crystal; symmetry; case; method; remark; result
perovskite BaZrS₃; Pnma; (001)-oriented surface, film thickness 13.9 Å; PBE; -; electron affinity 4.66 eV
trigonal WMoN₂; P3m1; neutral vacant tungsten site (site 1 of 2), vs. pure elements, 32 atoms/cell; r2SCAN; doubtful: it includes the strain energy of another functional's geometry; formation energy 0.33 eV
TaW2MoSe8; Pmm2; -; PBE; -; density of states within about 0.4 eV of the Fermi level 0.255 states/eV per atom
tetragonal Al₄PAs₂Sb; P4̄2m; neutral vacant arsenic site, vs. pure elements, 64 atoms/cell; PET-MAD-S 1.6+D3(BJ) (machine-learned potential); -; formation energy 3.53 eV